Calculated properties

Crystal	Symmetry	Method	Result
Mg2NiN2	I4/mmm	PBE	ΔEf -0.4 eV per atom
HfBaF6	No. 163	HSE06	volume 24 Å3/atom